formula, space group, method, result
Na2SbAsSe4, P1, "at 0 K, r²SCAN+rVV10", largest linear electro-optic coefficient at constant strain 30.36 pm/V; maximum clamped electro-optic figure of merit n³r 876.3 pm/V; n³r^S/ε in the optimum orientation (ε ∥ applied field) 56.55 pm/V
V2Mo3O14, C2, "at 0 K, r²SCAN+rVV10", largest linear electro-optic coefficient at constant strain 12.27 pm/V; maximum clamped electro-optic figure of merit n³r 119.1 pm/V; n³r^S/ε in the optimum orientation (ε ∥ applied field) 10.24 pm/V
orthorhombic ordered KGeTa0.5Nb0.5O5, "Pna2_1, orthorhombic", "at 0 K, r²SCAN", largest linear electro-optic coefficient at constant strain 20.33 pm/V; n³r^S in the optimum orientation 137.9 pm/V; maximum clamped n³r/ε (ε along the applied field) 5.18 pm/V
cubic Pb2AlTaO6, "Fm-3m, cubic", "at 0 K, the Pockels tensor", largest linear electro-optic coefficient at constant strain 0.00 pm/V; maximum clamped n³r/ε (ε along the applied field) 0.00 pm/V; n³r^S in the optimum orientation 0.0 pm/V
Be4MoO7, F-43m, "at 0 K, r²SCAN", largest linear electro-optic coefficient at constant strain 1.97 pm/V; n³r^S in the optimum orientation 18.9 pm/V; maximum clamped n³r/ε (ε along the applied field) 1.07 pm/V
orthorhombic GaAl2F7, "Pmc2_1, orthorhombic", "at 0 K, r²SCAN", largest linear electro-optic coefficient at constant strain 5.05 pm/V; maximum clamped n³r/ε (ε along the applied field) 12.46 pm/V; n³r^S in the optimum orientation 172.3 pm/V